First-principles data

MgCd2TeO6 in P21/c, no. 14
functional: r2SCAN meta-GGA
magnetization M: 0.00 μB/atom